r2SCAN + T-matrix and Boltzmann transport run on 3C-SiC (F-43m), Be on C's site, neutral, 2 unpaired electrons, 1e20 defects/cm³ (remark: this method missed its lab check; leaves out scattering by the defect's spin or reorientation) finished: mean phonon-defect scattering rate at 2 THz (mass perturbation only) = 0.00073 ns⁻¹, mean phonon-defect scattering rate at 3 THz (mass perturbation only) = 0.0038 ns⁻¹, mean phonon-defect scattering rate at 4 THz (mass perturbation only) = 0.012 ns⁻¹, mean phonon-defect scattering rate at 6 THz (mass perturbation only) = 0.069 ns⁻¹, mean phonon-defect scattering rate at 8 THz (mass perturbation only) = 0.28 ns⁻¹, mean phonon-defect scattering rate at 12 THz (mass perturbation only) = 0.49 ns⁻¹